We ran HSE06 on SrZrPd2 (P4/mmm) and found that its bulk modulus K is 75 GPa.

We ran PBEsol on SrCaCdGa (F-43m) and found that its bulk modulus K is 35 GPa.

We ran MACE-MPA-0 (machine-learned potential) on MoZr2TiN4 (Cmmm) and found that its bulk modulus K is 267 GPa.

We ran PET-OMat-S (machine-learned potential) on SrCaPt2Zn (Imm2) and found that its bulk modulus K is 71 GPa.

We ran r²SCAN on MgIn8 (I4/mmm) and found that its bulk modulus K is 43 GPa.

We ran PBEsol on ZrNbAl4 (F-43m) and found that its bulk modulus K is 133 GPa.

When ordered Hg0.2Zn0.8Te0.8S0.2 (I-4) is calculated with PET-OMAD-S (machine-learned potential), the bulk modulus K is 50 GPa.

We ran PBEsol on TiIrPtCo (Pmmm) and found that its bulk modulus K is 279 GPa.